Computed values

Compound & Space group & Case & Method & Remark & Result & experimental value \\
\hline
monoclinic ordered PtNiGa$_{1.5}$Al$_{1.5}$ & Pm & -1.5% isotropic strain within the (001) plane & DFT (LDA) & - & electronic DOS in a window of about ±0.2 eV centered on the Fermi energy 0.230 states/eV per atom & - \\
rhombohedral ZrTaCSi & R3m & 9 GPa & DFT (PBE) & - & electronic DOS in a window of about ±0.2 eV centered on the Fermi energy 0.620 states/eV per atom; mean Fermi speed 4.208 10⁵ m/s & - \\
orthorhombic W$_{3}$GeSi$_{5}$ & Fmm2 & 8 GPa & DFT (LDA) & - & electronic DOS in a window of about ±0.2 eV centered on the Fermi energy 0.088 states/eV per atom & - \\
BaSrSi4 & P2/m & -0.75% biaxial strain in the (010) plane & DFT (PBEsol) & - & electronic DOS in a window of about ±0.2 eV centered on the Fermi energy 0.288 states/eV per atom; total energy per atom referenced to zero strain 1.002 meV/atom; average in-plane normal stress (+ tensile, − compressive) -0.862 GPa & - \\
trigonal TaNb$_{2}$N$_{3}$ & P$\bar{3}$m1 & - & DFT (LDA) & - & electronic DOS in a window of about ±0.2 eV centered on the Fermi energy 0.458 states/eV per atom & - \\
orthorhombic manganese arsenide & Pnma & - & optB88-vdW & - & electronic DOS in a window of about ±0.2 eV centered on the Fermi energy 0.620 states/eV per atom; spin polarization ratio near the Fermi energy -24.96 %; maximum site-projected spin moment 1.897 Bohr magnetons & MnAs (NiAs type, P63/mmc): ordered moment 3.5 μB (powder, for Mn, 130 K, magnetic form factor extrapolated to zero scattering vector, neutron diffraction) \\
monoclinic LaAsP$_{2}$ & C2/m & -1.5% isotropic strain within the (010) plane & DFT (r2SCAN) & - & electronic DOS in a window of about ±0.2 eV centered on the Fermi energy 0.382 states/eV per atom; total energy per atom referenced to zero strain 3.979 meV/atom; average in-plane normal stress (+ tensile, − compressive) -2.050 GPa & - \\
cubic Lu$_{6}$AuCd & Pm$\bar{3}$ & 6 GPa & LDA (VWN) & - & electronic DOS in a window of about ±0.2 eV centered on the Fermi energy 1.267 states/eV per atom & - \\
K2Br3 & R-3c & - & DFT (r2SCAN) & - & electronic DOS in a window of about ±0.2 eV centered on the Fermi energy 0.949 states/eV per atom & - \\
Ag2PdPbO4 & I-4m2 & at 1.5 GPa & DFT (r2SCAN) & - & electronic DOS in a window of about ±0.2 eV centered on the Fermi energy 0.408 states/eV per atom & - \\
orthorhombic ZrTaTi$_{2}$Si$_{4}$ & Pmmm & 4 GPa & DFT (PBE) & - & electronic DOS in a window of about ±0.2 eV centered on the Fermi energy 0.510 states/eV per atom & - \\
Nb2W5 & C2/m & +1% uniaxial strain along [100] & DFT (PBE) & - & electronic DOS in a window of about ±0.2 eV centered on the Fermi energy 0.426 states/eV per atom & - \\
tetragonal NbFeCo$_{3}$Cu$_{3}$ & P$\bar{4}$m2 & uniaxial [001] strain of -2.4% & DFT (PBEsol) & - & electronic DOS in a window of about ±0.2 eV centered on the Fermi energy 0.598 states/eV per atom; spin polarization ratio near the Fermi energy -68.23 %; maximum site-projected spin moment 2.804 Bohr magnetons; total energy per atom referenced to zero strain 3.346 meV/atom; uniaxial stress σ (positive in tension) -3.603 GPa & - \\
tetragonal Ga$_{2}$Ni$_{2}$Sn & P4/mbm & in the Hf$_{2}$Ni$_{2}$Sn lattice & DFT (r2SCAN) & - & electronic DOS in a window of about ±0.2 eV centered on the Fermi energy 0.668 states/eV per atom & - \\
cubic ordered Hg$_{0.75}$Zn$_{0.25}$ & Fm$\bar{3}$m & - & PBE+D4 & - & electronic DOS in a window of about ±0.2 eV centered on the Fermi energy 0.275 states/eV per atom; relative total energy (Pm$\bar{3}$m phase taken as zero) 3.18 meV/atom & - \\
orthorhombic Cr$_{3}$B$_{4}$ & Immm & - & optB86b-vdW & - & electronic DOS in a window of about ±0.2 eV centered on the Fermi energy 0.670 states/eV per atom & - \\
orthorhombic W$_{6}$Mo & Fmmm & +1% isotropic strain within the (010) plane & DFT (r2SCAN) & - & electronic DOS in a window of about ±0.2 eV centered on the Fermi energy 0.444 states/eV per atom; total energy per atom referenced to zero strain 5.291 meV/atom; average in-plane normal stress (+ tensile, − compressive) 5.210 GPa & - \\
monoclinic TiNbGe$_{2}$Si$_{2}$ & C2 & uniaxial [100] strain of +1% & LDA (VWN) & - & electronic DOS in a window of about ±0.2 eV centered on the Fermi energy 0.283 states/eV per atom & - \\
orthorhombic HfNbSi$_{2}$ & Pmmn & - & DFT (PBE) & - & electronic DOS in a window of about ±0.2 eV centered on the Fermi energy 0.434 states/eV per atom & - \\
hexagonal ZrSeTe & P6$_{3}$mc & - & vdW-DF-cx & doubtful & electronic DOS in a window of about ±0.2 eV centered on the Fermi energy 0.199 states/eV per atom & - \\
tetragonal MnCoPt$_{3}$Pd$_{3}$ & P$\bar{4}$m2 & uniaxial [001] strain of -3.6% & WC & - & electronic DOS in a window of about ±0.2 eV centered on the Fermi energy 1.237 states/eV per atom; spin polarization ratio near the Fermi energy -29.44 %; maximum site-projected spin moment 3.864 Bohr magnetons & - \\
monoclinic WCrB$_{8}$ & C2/m & +2.4% isotropic strain within the (010) plane & r2SCAN+rVV10 & - & electronic DOS in a window of about ±0.2 eV centered on the Fermi energy 0.096 states/eV per atom & - \\
orthorhombic Hf$_{2}$Ti$_{7}$ & Amm2 & uniaxial [100] strain of +3% & DFT (LDA) & - & electronic DOS in a window of about ±0.2 eV centered on the Fermi energy 0.965 states/eV per atom; total energy per atom referenced to zero strain 9.415 meV/atom; uniaxial stress σ (positive in tension) 6.379 GPa & - \\
hexagonal CdIn$_{2}$SnO$_{6}$ & P$\bar{6}$m2 & - & DFT (r2SCAN) & - & electronic DOS in a window of about ±0.2 eV centered on the Fermi energy 0.085 states/eV per atom & - \\